- elementary step CH3CCH* + * → CH3CC* + H* on CoSi2(111) with Si termination: harmonic transition-state theory on rev-vdW-DF2 (remark: this method missed its lab check on barriers; a much lower path may exist) log10(kf/s⁻¹) at 200 °C -2.7, log10(kf/s⁻¹) at 300 °C 0.1, log10(kf/s⁻¹) at 400 °C 2.2, log10 of the backward rate constant in site⁻¹ s⁻¹ at 300 °C and unit coverages 5.8, log10 of the reactive uptake coefficient per gas-surface collision at T = 300 °C 0.0
- HfZrO4 [Cmmm], B on Zr's site: DFT (r2SCAN) nearest-neighbour B–O distance, charge state +3 1.41 angstrom, displacement of B from the lattice site in charge state +3 1.11 angstrom, nearest-neighbour B–O distance, charge state 0 1.40 angstrom, displacement of B from the lattice site in charge state 0 1.21 angstrom
- HfCp(NMe2)3 adsorbed on a free monolayer of WSe2, molecularly adsorbed at 0.66 per nm²: HSE06-D3//r2SCAN+rVV10 (remark: not checked against measurements) E_ads (negative for stable adsorption) -1.16 eV
- bare Ru(0001), (cyclopentadienyl)tris(dimethylamido)hafnium adsorbed on a full inhibitor layer of 2,2,6,6-tetramethyl-3,5-heptanedione (enol) (bound by Hthd → C11H19O2* + ½ H2; 1.9 per nm²), less one molecule per cell,, 1.57 nm² cell, gas at 10 Pa: transition-state theory on rev-vdW-DF2//r2SCAN+rVV10 (remark: not checked against measurements; with estimated vibrations) log10 of the equilibrium site occupancy (fraction of sites) by the intact molecule at 250 °C, neglecting reactions -0.9
- gas-phase reaction e + Mo(O)HCl → MoHCl + O⁺ + 2e: PBE0-D3(BJ)//ωB97X-D3(BJ) (remark: not checked against measurements) thermochemical reaction threshold ΔE(0 K) 20.23 eV
- interstitial Al in organosilicate glass (SiCOH), CH3/Si = 1/3, 0 charge state, average over supercells: DD-PBE0 on r2SCAN geometries (remark: not checked against measurements; the glass is a bond-switching model; a lower path may be missing) diffusion barrier for 10 Å of travel starting at the global-minimum site 2.58 eV
- the aqueous conversion of [Zr(NH2O)(OH)(H2O)5]²⁺ (distorted dodecahedral, singlet, ligand bound by 1 O on N and 1 amine N) to [Zr(NH2O)(OH)(H2O)4]²⁺ (pentagonal bipyramidal, singlet, ligand bound by 1 O on N and 1 amine N), balanced by liquid water; ligand, in any protonation state: hydroxylamine: PBE0-D3(BJ)/SMD//B3LYP-D4 with no outer waters (remark: not checked against measurements) change in standard Gibbs free energy at 25 °C -11.1 kJ mol⁻¹
- amorphous SiO2 with 4.1 OH per nm², reaction [C4H9O3P]H* + Hf(OtBu)4 → [C4H9O3P]Hf(OtBu)3* + tBuOH (Hf(OtBu)4 = tetrakis(tert-butoxo)hafnium) at a full inhibitor layer of butylphosphonic acid (bound by BuPO3H2 + OH* → PC4H10O3* + H2O; 3.4 per nm²), 1.45 nm² cell: ωB97M-V//r2SCAN+rVV10 (remark: not checked against measurements; a chelated product may be lower; one patch of a glass that a learned potential made; the slab has a lower form) reaction energy to the adsorbed products, relative to the separated reactants -1.30 eV, E(separated products) − E(separated reactants) -1.43 eV